RbLaZnS3 (Cmcm) by r²SCAN+rVV10 → m_e*[100] 0.32 m_e, conduction-band effective mass along c 0.54 m_e, electron m* (∥ b) 1.9 m_e
BiPd₅Se₂ (I4/mmm) by r²SCAN+rVV10 → V/N 19 A^3/atom
Dy₃Se₄ (I4̄3d) by DFT (r2SCAN) → interband contribution to ε_2 at 0.5 eV 15, interband contribution to ε_2 at 0.75 eV 3.4, interband contribution to ε_2 at 1 eV 7.3, interband contribution to ε_2 at 1.25 eV 5.5, interband contribution to ε_2 at 1.5 eV 2.3, interband contribution to ε_2 at 2 eV 3.6
Al₃Nb₁₂Ta (Pmmm) by DFT (r2SCAN) → interband contribution to ε_2 at 0.5 eV 131, interband contribution to ε_2 at 0.75 eV 78, interband contribution to ε_2 at 1 eV 57, interband contribution to ε_2 at 1.25 eV 48, interband contribution to ε_2 at 1.5 eV 37, interband contribution to ε_2 at 2 eV 27